Q: What does DFT (r2SCAN) give for Ca<sub>2</sub>GaRuO<sub>6</sub> in P2<sub>1</sub>/c?
A: The Ca RMS displacement per axis at 0 K is 0.048 Å, the Ga RMS displacement per axis at 0 K is 0.036 Å, the Ru RMS displacement per axis at 0 K is 0.029 Å and the O RMS displacement per axis at 0 K is 0.055 Å.

Q: What does DFT (r2SCAN) give for PrSbO<sub>4</sub> in P2<sub>1</sub>/c?
A: The Pr RMS displacement per axis at 0 K is 0.033 Å, the Sb RMS displacement per axis at 0 K is 0.028 Å and the O RMS displacement per axis at 0 K is 0.056 Å.

Task: estimate the DFT (r2SCAN) result for Cs3AuSi4 in Pmmn.
Answer: Cs RMS displacement per axis at 0 K 0.054 Å, Au RMS displacement per axis at 0 K 0.040 Å and Si RMS displacement per axis at 0 K 0.061 Å

Task: estimate the r²SCAN+U result for Co<sub>3</sub>TeO<sub>8</sub> in P6<sub>3</sub>mc.
Answer: Co RMS displacement per axis at 0 K 0.033 Å, Te RMS displacement per axis at 0 K 0.027 Å and O RMS displacement per axis at 0 K 0.049 Å

Task: estimate the r²SCAN+rVV10 result for La<sub>3</sub>Au<sub>3</sub>Bi<sub>4</sub> in I-43d.
Answer: La RMS displacement per axis at 0 K 0.037 Å, Au RMS displacement per axis at 0 K 0.037 Å and Bi RMS displacement per axis at 0 K 0.033 Å

Q: What does r²SCAN+U give for quadruple perovskite ErCu3Fe4O12?
A: The Er RMS displacement per axis at 0 K is 0.040 Å, the Cu RMS displacement per axis at 0 K is 0.036 Å, the Fe RMS displacement per axis at 0 K is 0.038 Å and the O RMS displacement per axis at 0 K is 0.054 Å.

Task: estimate the DFT (r2SCAN) result for NaZnP in P4/nmm.
Answer: Na RMS displacement per axis at 0 K 0.071 Å, Zn RMS displacement per axis at 0 K 0.048 Å and P RMS displacement per axis at 0 K 0.052 Å

Q: What does DFT (r2SCAN) give for CdZnSi<sub>2</sub>As<sub>4</sub> in I-4?
A: The Cd RMS displacement per axis at 0 K is 0.044 Å, the Zn RMS displacement per axis at 0 K is 0.049 Å, the Si RMS displacement per axis at 0 K is 0.048 Å and the As RMS displacement per axis at 0 K is 0.041 Å.

Task: estimate the DFT (r2SCAN) result for α-zinc metaphosphate.
Answer: Zn RMS displacement per axis at 0 K 0.043 Å, P RMS displacement per axis at 0 K 0.040 Å and O RMS displacement per axis at 0 K 0.058 Å

Task: estimate the r²SCAN+U result for Sr3MgCoO6 in C2/c.
Answer: Sr RMS displacement per axis at 0 K 0.037 Å, Mg RMS displacement per axis at 0 K 0.050 Å, Co RMS displacement per axis at 0 K 0.033 Å and O RMS displacement per axis at 0 K 0.056 Å

Q: What does r²SCAN+rVV10 give for CsTlY2S4 in P-6m2?
A: The Cs RMS displacement per axis at 0 K is 0.044 Å, the Tl RMS displacement per axis at 0 K is 0.045 Å, the Y RMS displacement per axis at 0 K is 0.040 Å and the S RMS displacement per axis at 0 K is 0.053 Å.

Q: What does DFT (r2SCAN) give for HfNi5 in F-43m?
A: The Hf RMS displacement per axis at 0 K is 0.030 Å and the Ni RMS displacement per axis at 0 K is 0.041 Å.